Simulation summary

Within DFT-LDA, a sheet of NbSSe is found to have a density of states within about 0.2 eV of the Fermi level of 0.890 states/eV per atom.

Within GLLB-SC, Na3AlP2 (C2/c) (-4.5% biaxial strain parallel to (001)) is found to have a hole mass (harmonic mean over directions) of 1.542 m_e.

Zn2STe (R3m) was studied in PET-OMAD-S (machine-learned potential), where its bulk modulus equals 58 GPa.

Al4TeSeS2 (P3m1) (+0.5% biaxial strain in the (0001) plane) was studied in PBE+D3(BJ), where its lattice constant a equals 3.743 Å, its lattice constant c equals 16.10 Å, its density equals 3.219 g/cm³, its mean distance to the nearest neighbour equals 2.443 Å, its shortest distance from Al to its first shell of neighbours equals 2.368 Å and its longest distance from Al to its first shell of neighbours equals 2.598 Å.

ScInAl2N4 (I-4) (-1% biaxial strain parallel to (001)) was studied in DFT (PBEsol) (remark: without LO-TO splitting), where its highest zone-center phonon frequency equals 682 cm-1.

ZrTi3O8 (P1) (+0.5% biaxial strain parallel to (001)) was studied in DFT (PBE), where its longest distance from O to its first shell of neighbours equals 2.184 Å and its strain normal to the (001) plane equals -0.519 %.

W2MoGeSi5 (Cm) was studied in r2SCAN meta-GGA (remark: doubtful: it includes the strain energy of another functional's geometry), where its formation energy equals -0.3 eV/atom.

TiAgAl2 (Fm-3m) was studied in PET-OMat-S (machine-learned potential), where its bulk modulus equals 98 GPa.

Experimentally, SiC (P63mc) has a band gap of 3.23 eV (4H, 300 K). Within AM05, 4H-SiC is found to have a computed band gap of 2.1 eV.

Mg3FeSi2O8 (Pmc21) (+0.75% uniaxial strain along [010]) was studied in DFT (PBEsol) (remark: doubtful: the gap is so narrow that the bands may be inverted), where its mean electron effective mass equals 3.91 m_e.

FeCrSi2 (P21) (+3% strain along [100], no Poisson relaxation) was studied in DFT (PBE), where its density of states within about 0.2 eV of the Fermi level equals 0.756 states/eV per atom, its spin polarisation near the Fermi level equals -26.86 % and its largest spin moment on one atom equals 0.733 μB.

HfSiC2 (P3m1) was studied in r2SCAN meta-GGA (remark: doubtful: it includes the strain energy of another functional's geometry), where its formation energy equals -0.2 eV/atom.

Within DFT (PBEsol), AgTaO3 (R-3c) (+1.5% uniaxial strain along [0001]) (remark: without LO-TO splitting) is found to have a highest zone-center phonon frequency of 897 cm-1.

CeRuPO (P4/nmm) (under an applied pressure of 15 GPa) was studied in DFT (PBEsol), where its change in volume equals -8.990 %.

Within SevenNet-l3i5 (machine-learned potential), IrCu (Pm-3m) is found to have a bulk modulus of 222 GPa.

MgZnO2 (P-4m2) (+0.5% biaxial strain in the (001) plane) was studied in DFT-LDA, where its energy relative to the unstrained cell equals 0.166 meV/atom and its mean in-plane stress, positive in tension equals 0.444 GPa.